{"formula": "AgCu3Al12", "sg": "Fmmm, orthorhombic", "case": "Fe on the Cu site (next to 4 Ag and 8 Al), on 1 of 6 sublattice sites", "xc": "DFT (r2SCAN)", "lattice constant a [Å]": 5.566, "lattice constant b [Å]": 5.565, "lattice constant c [Å]": 30.70, "mean distance from the doped site to its 12 nearest neighbours [Å]": 2.686, "change in volume per atom [%]": -1.030}
{"formula": "Hf3TiS2Se4Te2", "sg": "Cm, monoclinic", "xc": "vdW-DF-C09", "remark": "doubtful: it includes the strain energy of another functional's geometry", "energy of mixing from Hf2SSe2Te and Ti2SSe2Te in the Pm structure [meV/atom]": 13.88}
{"formula": "α′-CoFe", "case": "Cd on the Co site, on 1 of 16 sublattice sites", "xc": "DFT (r2SCAN)", "density of states within about 0.4 eV of the Fermi level [states/eV per atom]": 0.438, "spin polarisation near the Fermi level [%]": -41.81, "net spin moment of the cell [μB]": 75.36, "largest spin moment on one atom [μB]": 3.110}
{"formula": "Be3CuS4", "sg": "P-43m", "xc": "DFT (PBEsol)", "longitudinal speed of sound in a polycrystal [km/s]": 6.484, "transverse speed of sound in a polycrystal [km/s]": 2.858, "elastic Debye temperature [K]": 390.7}
{"formula": "NbPd8", "case": "(100) thin film, around 8 Å thick, {110} surface in the parent cubic setting, substitutional Pt on the outermost Pd sites", "xc": "DFT (PBEsol)", "work function [eV]": 5.46}
{"formula": "ordered In0.6Ga0.4Te", "sg": "C2/m, monoclinic", "case": "Sb on the In site (site 1 of 2), Sb doping level: 11.1%", "xc": "hybrid DFT (HSE06)", "density of states within about 0.4 eV of the Fermi level [states/eV per atom]": 0.354}
{"formula": "BiSb5Se6Te3", "sg": "Cm, monoclinic", "case": "two-dimensional structure, 1-layer slab", "xc": "HSE06+D3(BJ)", "calculated band gap [eV]": 1.22}
{"formula": "Pd8AuZn2", "sg": "C2/m, monoclinic", "xc": "SevenNet-l3i5 (machine-learned potential)", "volume [Å³/atom]": 15.4}
{"formula": "Al2MoO6", "sg": "P42/mnm", "case": "(100) surface, 9.0 Å film", "xc": "DFT (PBEsol)", "electron affinity [eV]": 6.68}
{"formula": "RhPd3Ge4", "sg": "Pm, monoclinic", "case": "neutral vacancy on the Ge sublattice (site 2 of 4), 32-site supercell", "xc": "rev-vdW-DF2", "density of states within about 0.4 eV of the Fermi level [states/eV per atom]": 0.356}
{"formula": "ordered ZnS0.5Se0.5", "sg": "P1, triclinic", "case": "neutral Zn on the Se site (site 2 of 3), 36-site supercell", "xc": "r²SCAN+D4", "remark": "doubtful", "net spin moment of the cell [μB]": 2}
{"formula": "LaNiGe2", "sg": "Cmcm, orthorhombic", "case": "(001) slab, t_film = 6.3 Å", "xc": "DFT (r2SCAN)", "calculated band gap [eV]": 0.00}
{"formula": "pyrite-type lead dioxide", "case": "(110) slab, t_film = 7.6 Å", "xc": "DFT (r2SCAN)", "electron affinity [eV]": 6.84}
{"formula": "CaRhIn4", "sg": "Pmma", "xc": "v2-sregTM", "density of states within about 0.4 eV of the Fermi level [states/eV per atom]": 0.283}
{"formula": "Ta4Ir5Zn", "sg": "P4/mmm, tetragonal", "case": "(110) slab, t_film = 8.1 Å", "xc": "r²SCAN+rVV10", "remark": "doubtful: it includes the strain energy of another functional's geometry", "surface energy [J/m2]": 3.22}
{"formula": "Ir2CoAl", "case": "(11-20) thin film, approximately 8 Å thick, with Ag on the outermost Al sites", "xc": "DFT (PBEsol)", "work function [eV]": 4.80}
{"formula": "CaRh2Al2", "sg": "P4/nmm, tetragonal", "case": "neutral vacancy on the Al sublattice (5-fold site), 30-site supercell", "xc": "vdW-DF2", "density of states within about 0.4 eV of the Fermi level [states/eV per atom]": 0.406}
{"formula": "Zr2Sn", "sg": "I4/mcm, tetragonal", "case": "(101) slab, t_film = 8.7 Å", "xc": "DFT (PBEsol)", "work function [eV]": 3.69}
{"formula": "Ta2NbSb", "sg": "P42/mmc", "case": "neutral Ta-on-Sb antisite, 32-atom cell", "xc": "hybrid DFT (HSE06)", "density of states within about 0.4 eV of the Fermi level [states/eV per atom]": 0.505}
{"formula": "Sr2In3Bi2", "sg": "C2/m", "case": "(100) surface, 11.2 Å film", "xc": "HSE12+SOC", "density of states within about 0.2 eV of the Fermi level [states/eV per atom]": 0.369}
{"formula": "Sr4Pt2Cd6AlGa7", "sg": "I-42m, tetragonal", "xc": "MS1", "remark": "doubtful: it includes the strain energy of another functional's geometry", "formation energy [eV/atom]": -0.42}
{"formula": "In6Ga2P3As5", "sg": "P1, triclinic", "xc": "DFT (r2SCAN)", "lattice constant a [Å]": 4.178, "lattice constant b [Å]": 7.248, "lattice constant c [Å]": 14.53}
{"formula": "Be2CuGaTe4", "sg": "I-42m", "case": "Se substituting for Te, 1 in 16", "xc": "DFT (r2SCAN)", "substitution energy [eV]": -0.50}
{"formula": "Ti3CrPt12", "sg": "P4/mmm, tetragonal", "case": "neutral vacancy on the Pt sublattice (site 3 of 5), 32-site supercell", "xc": "r²SCAN+rVV10", "density of states within about 0.4 eV of the Fermi level [states/eV per atom]": 0.560, "spin polarisation near the Fermi level [%]": 29.98, "net spin moment of the cell [μB]": 7.028, "largest spin moment on one atom [μB]": 3.525}